Relaxed structures from a DFT study of C on Si's site next to Ga on Si's site in SiC (P63mc)

They can include metastable forms and reference structures, such as a clean host or a free molecule. Learned potentials proposed many of the starting structures, and made any amorphous part.

A periodic cell (C201GaSi198, net moment 1 μB), relaxed in r2SCAN:
400
Lattice="15.3893 0 0 -7.6947 13.3275 0 0 0 20.1545" pbc="T T T"
Si 0 0 -0.001
Si 3.077 0 -0.001
Si 6.155 0 -0.001
Si 9.232 0 -0.001
Si 12.312 0 -0.001
Si -1.54 2.666 0
Si 1.538 2.666 0
Si 4.617 2.666 0
Si 7.694 2.666 0
Si 10.772 2.666 -0.001
Si -3.078 5.332 -0.001
Si -0.001 5.332 0.002
Si 3.077 5.33 0.002
Si 6.155 5.332 0.002
Si 9.233 5.332 -0.001
Si -1.54 7.998 -0.002
Si 1.539 7.997 0
Si 4.616 7.997 0
Si 7.694 7.998 -0.001
Si -6.157 10.662 -0.001
Si -3.078 10.662 -0.001
Si -0.001 10.663 -0.001
Si 3.077 10.662 0
Si 6.156 10.663 -0.001
C -0.001 0 1.889
C 3.077 0 1.889
C 6.156 0 1.889
C 9.232 0 1.889
C 12.312 0 1.889
C -1.54 2.665 1.89
C 1.538 2.665 1.89
C 4.617 2.665 1.89
C 7.694 2.665 1.89
C 10.772 2.665 1.888
C -3.078 5.331 1.888
C 0 5.331 1.892
C 3.077 5.33 1.893
C 6.155 5.331 1.892
C 9.233 5.331 1.888
C -4.617 7.998 1.887
C -1.54 7.998 1.889
C 1.538 7.997 1.89
C 4.616 7.997 1.89
C 7.694 7.998 1.889
C -6.157 10.662 1.888
C -3.078 10.662 1.888
C -0.001 10.663 1.891
C 3.077 10.662 1.89
C 6.156 10.663 1.891
Si 0 1.776 2.521
Si 3.077 1.778 2.519
Si 6.154 1.776 2.521
Si 9.233 1.777 2.519
Si 12.311 1.777 2.519
Si -1.54 4.442 2.519
Si 1.538 4.44 2.524
Si 4.616 4.44 2.524
Si 7.694 4.442 2.519
Si 10.772 4.442 2.518
Si -3.079 7.109 2.518
Si -0.001 7.108 2.52
Si 3.077 7.107 2.521
Si 6.155 7.108 2.52
Si 9.233 7.109 2.518
Si -4.617 9.775 2.519
Si -1.54 9.775 2.521
Si 1.538 9.774 2.52
Si 4.617 9.774 2.52
Si 7.695 9.775 2.521
Si -6.157 12.439 2.518
Si -3.077 12.439 2.518
Si -0.002 12.44 2.522
Si 3.077 12.439 2.52
Si 6.156 12.44 2.522
C 0 1.776 4.418
C 3.077 1.776 4.414
C 6.154 1.776 4.418
C 9.234 1.776 4.414
C 12.31 1.776 4.414
C -1.54 4.442 4.414
C 1.538 4.438 4.422
C 4.616 4.438 4.422
C 7.694 4.442 4.414
C 10.772 4.442 4.413
C -3.079 7.108 4.414
C -0.001 7.108 4.417
C 3.077 7.106 4.418
C 6.156 7.108 4.417
C 9.233 7.108 4.414
C -4.617 9.775 4.417
C -1.542 9.775 4.419
C 1.538 9.774 4.417
C 4.617 9.774 4.417
C 7.697 9.775 4.419
C -6.157 12.439 4.413
C -3.078 12.439 4.413
C -0.004 12.441 4.421
C 3.077 12.439 4.417
C 6.158 12.441 4.421
Si 0.005 0.002 5.047
Si 3.077 0 5.027
Si 6.149 0.002 5.047
Si 9.232 0.001 5.04
Si 12.312 0.001 5.04
Si 1.54 2.658 5.048
Si 4.615 2.658 5.048
Si 7.695 2.664 5.037
Si 10.772 2.665 5.037
Si 13.849 2.664 5.037
Si -3.079 5.331 5.036
Si -0.001 5.329 5.039
Si 3.077 5.327 5.042
Si 6.156 5.329 5.039
Si 9.233 5.331 5.036
Si -4.617 7.997 5.036
Si -1.541 7.997 5.039
Si 1.538 7.996 5.039
Si 4.617 7.996 5.039
Si 7.695 7.997 5.039
Si -6.153 10.666 5.043
Si -3.082 10.666 5.043
Si -0.002 10.663 5.04
Si 3.077 10.662 5.039
Si 6.156 10.663 5.04
C 0.013 0.002 6.943
C 6.142 0.002 6.943
C 9.23 0.001 6.931
C 12.314 0.001 6.931
C 1.542 2.651 6.944
C 4.613 2.651 6.944
C 7.695 2.663 6.923
C 10.772 2.665 6.925
C 13.849 2.663 6.923
C -3.079 5.331 6.925
C 0 5.328 6.928
C 3.077 5.326 6.931
C 6.155 5.328 6.928
C 9.234 5.331 6.925
C -4.617 7.998 6.925
C -1.542 7.998 6.93
C 1.538 7.995 6.929
C 4.617 7.995 6.929
C 7.697 7.998 6.93
C -6.149 10.67 6.939
C -3.085 10.67 6.939
C -0.001 10.662 6.929
C 3.077 10.662 6.929
C 6.156 10.662 6.929
C -4.617 13.325 6.903
Si 1.573 0.866 7.589
Si 4.581 0.866 7.589
Si 7.685 0.889 7.559
Si 10.772 0.889 7.558
Si 13.859 0.889 7.559
Si 0 3.546 7.555
Si 3.077 3.549 7.569
Si 6.155 3.546 7.555
Si 9.232 3.553 7.555
Si 12.312 3.553 7.555
Si -1.54 6.218 7.556
Si 1.539 6.216 7.559
Si 4.616 6.216 7.559
Si 7.695 6.218 7.556
Si 10.772 6.221 7.555
Si -3.083 8.892 7.556
Si -0.001 8.885 7.558
Si 3.077 8.884 7.558
Si 6.156 8.885 7.558
Si 9.238 8.892 7.556
Si -4.617 11.585 7.576
Si -1.539 11.551 7.563
Si 1.538 11.551 7.558
Si 4.617 11.551 7.558
Si 7.694 11.551 7.563
C 0.01 3.528 9.439
C 6.145 3.528 9.439
C 1.708 0.783 9.517
C 4.447 0.783 9.517
C 7.66 0.888 9.453
C 10.772 0.889 9.454
C 13.884 0.888 9.453
C 3.077 3.552 9.46
C 9.231 3.554 9.45
C 12.313 3.554 9.45
C -1.54 6.221 9.452
C 1.539 6.216 9.454
C 4.615 6.216 9.454
C 7.694 6.221 9.452
C 10.772 6.226 9.451
C -3.093 8.914 9.451
C 0 8.885 9.453
C 3.077 8.884 9.454
C 6.155 8.885 9.453
C 9.248 8.914 9.451
C -1.535 11.548 9.456
C 7.689 11.548 9.456
C 1.538 11.551 9.454
C 4.617 11.551 9.454
C -4.617 11.724 9.498
Si 9.22 0.001 10.076
Si 12.324 0.001 10.076
Si 1.564 2.631 10.086
Si 4.591 2.631 10.086
Si -1.534 2.664 10.076
Si 7.689 2.664 10.076
Si 10.772 2.667 10.076
Si -3.078 5.333 10.075
Si 0.005 5.318 10.073
Si 3.077 5.324 10.08
Si 6.149 5.318 10.073
Si 9.233 5.333 10.075
Si -4.617 8.007 10.075
Si -1.544 8.008 10.074
Si 1.538 7.993 10.076
Si 4.617 7.993 10.076
Si 7.699 8.008 10.074
Si -6.145 10.708 10.077
Si -3.09 10.708 10.077
Si 0.001 10.662 10.077
Si 3.077 10.663 10.076
Si 6.154 10.662 10.077
Si -7.646 13.317 10.082
C -4.617 13.317 10.078
Si -1.588 13.317 10.082
C -4.617 13.212 11.677
C 1.448 2.697 11.928
C 4.707 2.697 11.928
C 6.164 0.003 11.962
C 9.234 0.001 11.964
C 12.31 0.001 11.964
C 15.38 0.003 11.962
C 7.716 2.667 11.964
C 10.772 2.667 11.965
C 13.828 2.667 11.964
C -3.081 5.335 11.964
C -0.009 5.336 11.963
C 3.077 5.323 11.968
C 6.164 5.336 11.963
C 9.236 5.335 11.964
C -4.617 8 11.963
C -1.542 7.999 11.963
C 1.539 7.994 11.965
C 4.616 7.994 11.965
C 7.697 7.999 11.963
C -3.074 10.654 11.958
C 0.003 10.662 11.965
C 3.077 10.661 11.965
C 6.152 10.662 11.965
C 9.229 10.654 11.958
Si -6.152 12.455 12.538
Si -3.083 12.455 12.538
Si -0.018 1.791 12.59
Ga 3.077 1.784 12.588
Si 6.173 1.791 12.59
Si 9.24 1.779 12.595
Si 12.304 1.779 12.595
Si -1.545 4.443 12.595
Si 1.53 4.438 12.595
Si 4.624 4.438 12.595
Si 7.7 4.443 12.595
Si 10.772 4.444 12.596
Si -3.08 7.11 12.596
Si -0.001 7.111 12.595
Si 3.077 7.102 12.597
Si 6.156 7.111 12.595
Si 9.234 7.11 12.596
Si -4.617 9.777 12.592
Si -1.533 9.777 12.597
Si 1.541 9.772 12.597
Si 4.614 9.772 12.597
Si 7.687 9.777 12.597
Si 0.002 12.44 12.595
Si 3.077 12.439 12.593
Si 6.153 12.44 12.595
C -0.004 1.782 14.487
C 6.159 1.782 14.487
C 9.235 1.778 14.492
C 12.309 1.778 14.492
C -1.542 4.444 14.491
C 1.537 4.44 14.491
C 4.617 4.44 14.491
C 7.696 4.444 14.491
C 10.772 4.444 14.492
C -3.079 7.11 14.491
C -0.002 7.109 14.49
C 3.077 7.106 14.492
C 6.156 7.109 14.49
C 9.234 7.11 14.491
C -4.617 9.775 14.484
C -1.54 9.778 14.489
C 1.538 9.773 14.492
C 4.616 9.773 14.492
C 7.695 9.778 14.489
C -0.002 12.44 14.489
C 3.077 12.439 14.49
C 6.156 12.44 14.489
C -6.138 12.454 14.451
C -3.096 12.454 14.451
C 3.077 1.774 14.576
Si 0.006 0.005 15.097
Si 3.077 0.011 15.124
Si 6.148 0.005 15.097
Si 9.233 0.001 15.114
Si 12.311 0.001 15.114
Si -1.54 2.666 15.114
Si 1.541 2.658 15.125
Si 4.614 2.658 15.125
Si 7.694 2.666 15.114
Si 10.772 2.666 15.116
Si -3.079 5.332 15.115
Si -0.001 5.328 15.115
Si 3.077 5.325 15.114
Si 6.155 5.328 15.115
Si 9.233 5.332 15.115
Si -4.617 7.999 15.113
Si -1.541 7.999 15.114
Si 1.538 7.995 15.115
Si 4.616 7.995 15.115
Si 7.695 7.999 15.114
Si -6.151 10.673 15.098
Si -3.083 10.673 15.098
Si -0.001 10.664 15.114
Si 3.077 10.662 15.115
Si 6.155 10.664 15.114
C 0.004 0 16.993
C 6.151 0 16.993
C 9.233 0 17.003
C 12.311 0 17.003
C -1.54 2.667 17.005
C 1.531 2.67 17.016
C 4.623 2.67 17.016
C 7.695 2.667 17.005
C 10.772 2.667 17.005
C -3.079 5.333 17.004
C -0.002 5.332 17.005
C 3.077 5.33 17.005
C 6.156 5.332 17.005
C 9.233 5.333 17.004
C -4.617 8 17.001
C -1.539 7.999 17.003
C 1.538 7.996 17.005
C 4.616 7.996 17.005
C 7.694 7.999 17.003
C -6.156 10.668 16.993
C -3.079 10.668 16.993
C 0 10.663 17.003
C 3.077 10.662 17.004
C 6.155 10.663 17.003
C -4.617 13.319 17.013
Si 1.539 0.889 17.635
Si 4.616 0.889 17.635
Si 7.692 0.889 17.63
Si 10.772 0.889 17.634
Si 13.852 0.889 17.63
Si -0.003 3.556 17.64
Si 3.077 3.553 17.638
Si 6.157 3.556 17.64
Si 9.233 3.555 17.635
Si 12.311 3.555 17.635
Si -1.539 6.221 17.635
Si 1.539 6.219 17.635
Si 4.616 6.219 17.635
Si 7.694 6.221 17.635
Si 10.772 6.222 17.634
Si -3.078 8.889 17.629
Si 0 8.886 17.634
Si 3.077 8.885 17.635
Si 6.155 8.886 17.634
Si 9.233 8.889 17.629
Si -4.617 11.55 17.636
Si -1.541 11.553 17.629
Si 1.538 11.551 17.634
Si 4.616 11.551 17.634
Si 7.695 11.553 17.63
C 1.538 0.888 19.532
C 4.617 0.888 19.532
C 7.693 0.888 19.528
C 10.772 0.889 19.531
C 13.851 0.888 19.528
C -0.003 3.556 19.535
C 3.077 3.554 19.534
C 6.158 3.556 19.535
C 9.233 3.555 19.531
C 12.311 3.555 19.531
C -1.539 6.221 19.531
C 1.539 6.22 19.532
C 4.616 6.22 19.532
C 7.694 6.221 19.531
C 10.772 6.221 19.53
C -3.078 8.887 19.527
C 0 8.886 19.531
C 3.077 8.885 19.531
C 6.155 8.886 19.531
C 9.233 8.887 19.527
C -4.617 11.548 19.532
C -1.54 11.551 19.528
C 1.538 11.551 19.531
C 4.616 11.551 19.531
C 7.695 11.551 19.528
Si -4.617 7.999 20.151

A periodic cell (C201GaSi198, charge -1), relaxed in r2SCAN:
400
Lattice="15.3893 0 0 -7.6947 13.3275 0 0 0 20.1545" pbc="T T T"
Si 0 0.001 -0.001
Si 3.078 0 0.001
Si 6.155 0 0.002
Si 9.233 0.001 0
Si 12.312 0.001 0.001
Si -1.538 2.665 0.001
Si 1.539 2.665 0.001
Si 4.616 2.665 0.002
Si 7.693 2.665 0.001
Si 10.772 2.666 0.002
Si -3.078 5.331 0.002
Si 0 5.331 0.002
Si 3.077 5.331 0.001
Si 6.156 5.331 0
Si 9.233 5.331 0.002
Si -4.617 7.998 0.001
Si -1.539 7.998 0.002
Si 1.538 7.996 0.002
Si 4.617 7.997 0.002
Si 7.695 7.998 0.001
Si -6.155 10.662 -0.001
Si -3.078 10.663 0.001
Si -0.001 10.662 0.001
Si 3.078 10.662 0.002
Si 6.157 10.663 0.002
C -0.001 0.002 1.885
C 3.077 0 1.888
C 6.156 0 1.888
C 9.235 0.001 1.886
C 12.313 0.001 1.89
C -1.538 2.665 1.89
C 1.539 2.665 1.889
C 4.617 2.667 1.888
C 7.694 2.665 1.889
C 10.773 2.666 1.89
C -3.078 5.331 1.891
C 0.001 5.331 1.891
C 3.076 5.332 1.888
C 6.157 5.333 1.886
C 9.234 5.332 1.89
C -4.617 7.998 1.89
C -1.539 7.998 1.891
C 1.538 7.997 1.89
C 4.617 7.997 1.89
C 7.696 7.998 1.89
C -6.155 10.661 1.885
C -3.078 10.663 1.889
C -0.001 10.661 1.888
C 3.078 10.663 1.89
C 6.157 10.663 1.891
Si 0.002 1.776 2.525
Si 3.079 1.778 2.527
Si 6.154 1.776 2.529
Si 9.232 1.777 2.523
Si 12.312 1.777 2.523
Si -1.538 4.442 2.523
Si 1.54 4.44 2.526
Si 4.617 4.445 2.521
Si 7.694 4.442 2.523
Si 10.772 4.443 2.522
Si -3.078 7.109 2.523
Si 0 7.108 2.524
Si 3.078 7.108 2.522
Si 6.157 7.108 2.522
Si 9.234 7.109 2.523
Si -4.617 9.777 2.525
Si -1.541 9.776 2.526
Si 1.538 9.774 2.522
Si 4.618 9.774 2.522
Si 7.697 9.775 2.525
Si -6.159 12.437 2.518
Si -3.077 12.44 2.527
Si 0.002 12.438 2.521
Si 3.078 12.44 2.522
Si 6.158 12.441 2.525
C 0.002 1.776 4.421
C 3.079 1.777 4.415
C 6.154 1.776 4.42
C 9.234 1.777 4.417
C 12.312 1.778 4.417
C -1.539 4.442 4.418
C 1.54 4.439 4.423
C 7.695 4.443 4.417
C 10.773 4.443 4.417
C 4.617 4.452 4.405
C -3.078 7.109 4.418
C -0.001 7.108 4.42
C 3.078 7.11 4.416
C 6.158 7.111 4.417
C 9.234 7.109 4.417
C -4.617 9.776 4.421
C -1.542 9.776 4.423
C 1.54 9.773 4.416
C 4.619 9.775 4.417
C 7.698 9.775 4.421
C -6.164 12.434 4.4
C -3.077 12.44 4.415
C 0.008 12.436 4.405
C 3.081 12.44 4.417
C 6.158 12.442 4.421
Si 9.233 -0.001 5.043
Si 12.314 0.001 5.044
Si -1.536 2.664 5.043
Si 7.689 2.663 5.045
Si 10.771 2.665 5.042
Si -3.078 5.331 5.041
Si 0.002 5.329 5.045
Si 3.08 5.332 5.043
Si 6.154 5.332 5.043
Si 9.232 5.331 5.042
Si -4.617 8 5.043
Si -1.54 8 5.045
Si 1.54 7.997 5.042
Si 4.618 7.997 5.04
Si 7.696 7.999 5.044
Si 0.001 10.664 5.043
Si 3.079 10.663 5.04
Si 6.158 10.664 5.043
Si -4.626 13.323 5.04
Si 0.008 0 5.052
Si 1.546 2.656 5.055
Si 4.616 2.674 5.056
Si -6.152 10.669 5.052
Si -3.082 10.673 5.055
Si -1.532 13.323 5.056
C -0.001 0.004 6.948
C 9.249 0.002 6.933
C 12.316 0.003 6.934
C -1.537 2.665 6.93
C 1.546 2.653 6.948
C 7.692 2.664 6.93
C 10.773 2.667 6.93
C 4.614 2.756 6.905
C -3.078 5.331 6.93
C 0 5.328 6.934
C 3.069 5.346 6.931
C 6.165 5.344 6.933
C 9.235 5.332 6.93
C -4.616 7.998 6.93
C -1.543 7.998 6.934
C 1.538 7.996 6.931
C 4.618 7.999 6.929
C 7.699 8 6.934
C 0.009 10.648 6.931
C -6.154 10.66 6.948
C -3.086 10.675 6.948
C 3.081 10.662 6.929
C 6.157 10.663 6.932
C -4.697 13.282 6.873
C -1.462 13.28 6.905
Si 1.578 0.856 7.586
Ga 4.59 0.873 7.609
Si 7.687 0.875 7.552
Si 10.776 0.888 7.559
Si 13.858 0.888 7.562
Si 0.01 3.543 7.562
Si 3.09 3.562 7.557
Si 6.14 3.555 7.552
Si 9.227 3.55 7.558
Si 12.313 3.553 7.559
Si -1.54 6.22 7.56
Si 1.539 6.222 7.559
Si 4.617 6.22 7.557
Si 7.696 6.224 7.559
Si 10.772 6.222 7.559
Si -3.083 8.9 7.562
Si 0.002 8.884 7.559
Si 3.078 8.885 7.558
Si 6.158 8.886 7.559
Si 9.236 8.893 7.562
Si -4.626 11.601 7.586
Si -1.526 11.558 7.557
Si 1.539 11.551 7.557
Si 4.619 11.552 7.559
Si 7.696 11.552 7.565
C 1.71 0.789 9.529
C 7.65 0.883 9.456
C 10.77 0.887 9.457
C 13.884 0.886 9.458
C 0.018 3.524 9.457
C 6.128 3.519 9.456
C 3.078 3.557 9.458
C 9.227 3.55 9.456
C 12.314 3.551 9.456
C -1.539 6.22 9.457
C 1.538 6.218 9.456
C 4.615 6.218 9.455
C 7.692 6.218 9.457
C 10.771 6.224 9.456
C -3.095 8.917 9.457
C -0.002 8.886 9.456
C 3.077 8.885 9.455
C 6.156 8.886 9.456
C 9.248 8.916 9.458
C -1.536 11.55 9.458
C 7.691 11.549 9.461
C 1.537 11.55 9.455
C 4.618 11.551 9.456
C -4.618 11.749 9.529
C 4.429 0.78 9.632
C 3.084 0.004 10.114
Si 9.211 0.001 10.074
Si 12.323 0 10.076
Si 1.578 2.625 10.08
Si 4.572 2.608 10.096
Si -1.531 2.66 10.077
Si 7.677 2.656 10.072
Si 10.769 2.665 10.076
Si -3.079 5.331 10.076
Si 0.007 5.318 10.075
Si 3.078 5.325 10.077
Si 6.144 5.311 10.074
Si 9.231 5.329 10.076
Si -4.617 8.007 10.077
Si -1.546 8.01 10.075
Si 1.536 7.995 10.077
Si 4.617 7.994 10.076
Si 7.7 8.007 10.076
Si -6.138 10.715 10.084
Si -3.093 10.717 10.08
Si -0.005 10.666 10.077
Si 3.076 10.664 10.076
Si 6.157 10.663 10.078
Si -7.64 13.317 10.084
Si -1.611 13.318 10.096
C -4.628 13.321 11.789
C 9.23 0 11.967
C 12.312 0 11.966
C -1.539 2.665 11.967
C 1.539 2.666 11.967
C 4.614 2.675 11.984
C 7.691 2.664 11.966
C 10.771 2.665 11.967
C -3.079 5.331 11.967
C 0 5.329 11.966
C 3.077 5.333 11.968
C 6.153 5.329 11.967
C 9.232 5.33 11.967
C -4.618 7.997 11.967
C -1.541 7.998 11.966
C 1.538 7.996 11.967
C 4.616 7.996 11.967
C 7.695 7.998 11.966
C -3.078 10.662 11.967
C 0.001 10.661 11.968
C 3.077 10.662 11.967
C 6.154 10.661 11.968
C 9.23 10.661 11.969
C -1.532 13.321 11.984
C 7.692 13.326 11.969
Si 0.002 1.776 12.592
Si 3.077 1.759 12.553
Si 6.151 1.775 12.596
Si 9.229 1.776 12.594
Si 12.311 1.777 12.595
Si -1.539 4.441 12.595
Si 1.541 4.44 12.594
Si 4.614 4.442 12.601
Si 7.692 4.44 12.594
Si 10.771 4.442 12.596
Si -3.079 7.109 12.595
Si -0.002 7.107 12.593
Si 3.077 7.107 12.596
Si 6.155 7.106 12.593
Si 9.233 7.108 12.595
Si -4.617 9.776 12.592
Si -1.54 9.777 12.594
Si 1.537 9.774 12.596
Si 4.616 9.773 12.596
Si 7.694 9.775 12.594
Si -6.144 12.446 12.556
Si -3.094 12.448 12.553
Si -0.002 12.437 12.601
Si 3.076 12.44 12.593
Si 6.156 12.438 12.594
C -0.002 1.778 14.488
C 3.076 1.761 14.466
C 6.157 1.778 14.492
C 9.233 1.777 14.493
C 12.31 1.777 14.492
C -1.54 4.443 14.492
C 1.539 4.441 14.491
C 4.615 4.444 14.497
C 7.693 4.442 14.493
C 10.772 4.442 14.493
C -3.079 7.108 14.492
C -0.001 7.108 14.491
C 3.077 7.108 14.493
C 6.155 7.108 14.491
C 9.233 7.108 14.492
C -4.618 9.772 14.488
C -1.54 9.775 14.491
C 1.538 9.773 14.493
C 4.616 9.773 14.493
C 7.694 9.775 14.491
C -6.146 12.445 14.467
C -3.093 12.446 14.467
C 0 12.437 14.497
C 3.077 12.439 14.491
C 6.156 12.439 14.491
Si 0.004 0 15.103
Si 3.076 -0.001 15.108
Si 6.149 0 15.103
Si 9.232 -0.001 15.116
Si 12.311 0 15.114
Si -1.539 2.665 15.113
Si 1.541 2.66 15.103
Si 4.613 2.661 15.103
Si 7.693 2.665 15.114
Si 10.771 2.665 15.115
Si -3.078 5.331 15.115
Si 0 5.33 15.114
Si 3.077 5.331 15.116
Si 6.154 5.331 15.116
Si 9.232 5.331 15.115
Si -4.618 7.997 15.113
Si -1.54 7.998 15.114
Si 1.538 7.996 15.115
Si 4.616 7.996 15.115
Si 7.694 7.997 15.114
Si -6.154 10.667 15.103
Si -3.082 10.667 15.103
Si -0.001 10.662 15.116
Si 3.077 10.662 15.115
Si 6.155 10.662 15.114
C 0.002 -0.001 16.997
C 3.077 0 16.999
C 9.233 0 17.005
C 12.311 0 17.004
C -1.539 2.665 17.003
C 1.541 2.664 16.997
C 4.613 2.664 16.997
C 7.694 2.665 17.004
C 10.772 2.666 17.005
C -3.078 5.331 17.005
C 0 5.331 17.004
C 3.077 5.331 17.006
C 6.155 5.331 17.005
C 9.233 5.331 17.005
C -4.617 7.997 17.003
C -1.539 7.997 17.004
C 1.538 7.996 17.005
C 4.616 7.997 17.005
C 7.694 7.997 17.004
C -6.156 10.665 16.997
C -3.079 10.665 16.997
C -0.001 10.661 17.006
C 3.077 10.662 17.005
C 6.155 10.662 17.004
C -1.543 13.326 16.997
Si 1.54 0.888 17.632
Si 4.615 0.888 17.632
Si 7.692 0.887 17.632
Si 10.772 0.889 17.636
Si 13.852 0.888 17.632
Si 0.002 3.553 17.632
Si 3.077 3.553 17.633
Si 6.153 3.553 17.632
Si 9.232 3.554 17.636
Si 12.311 3.554 17.636
Si -1.539 6.22 17.636
Si 1.538 6.22 17.636
Si 4.616 6.219 17.636
Si 7.694 6.22 17.636
Si 10.772 6.22 17.636
Si -3.078 8.887 17.632
Si -0.001 8.885 17.636
Si 3.077 8.885 17.636
Si 6.155 8.885 17.636
Si 9.233 8.887 17.632
Si -4.617 11.552 17.632
Si -1.541 11.551 17.633
Si 1.538 11.55 17.636
Si 4.617 11.551 17.636
Si 7.695 11.551 17.632
C 1.539 0.889 19.528
C 4.616 0.889 19.528
C 7.694 0.888 19.529
C 10.773 0.889 19.531
C 13.851 0.889 19.528
C 0.001 3.554 19.529
C 3.077 3.554 19.529
C 6.154 3.554 19.529
C 9.233 3.554 19.532
C 12.312 3.554 19.532
C -1.539 6.22 19.532
C 1.538 6.22 19.531
C 4.616 6.22 19.531
C 7.695 6.22 19.531
C 10.773 6.22 19.532
C -3.078 8.886 19.529
C 0 8.885 19.531
C 3.077 8.885 19.532
C 6.156 8.886 19.532
C 9.234 8.886 19.528
C -4.617 11.551 19.528
C -1.54 11.551 19.529
C 1.539 11.55 19.531
C 4.617 11.551 19.532
C 7.695 11.551 19.528
